Calculated properties

* theta-aluminum oxide: r2SCAN r²SCAN bandgap excluding SOC 5.55 eV; vs expt.: band gap = 7.4 eV (θ)
* C15H8F3NO2 (space group Cc): r2SCAN r²SCAN bandgap excluding SOC 3.00 eV
* monoclinic C4H5N3S (space group P21/c): r2SCAN r²SCAN bandgap excluding SOC 2.54 eV
* tetragonal Ag2O8Sr5 (space group I4/mmm): r2SCAN r²SCAN bandgap excluding SOC 1.17 eV
* triclinic C2H9N4O5P (space group P-1): r2SCAN r²SCAN bandgap excluding SOC 5.32 eV
* C3H3AgN2 (space group Pbca): r2SCAN r²SCAN bandgap excluding SOC 3.00 eV
* Ba3Si4P6 (space group P21/m): r2SCAN r²SCAN bandgap excluding SOC 0.69 eV
* tetragonal KLaNaO5Ta (space group P4/nmm): r2SCAN r²SCAN bandgap excluding SOC 4.13 eV
* orthorhombic ordered Cs0.5Na2.5Sb (space group Immm): r2SCAN r²SCAN bandgap excluding SOC 0.53 eV
* rhombohedral ordered Mg0.25Cd0.75Br2 (space group R-3m): r2SCAN r²SCAN bandgap excluding SOC 3.59 eV
* monoclinic B2Bi4O9 (space group P21/c): r2SCAN r²SCAN bandgap excluding SOC 3.28 eV; vs expt.: band gap = 3.02 eV
* monoclinic Br5CuKY (space group C2/c): r2SCAN r²SCAN bandgap excluding SOC 2.31 eV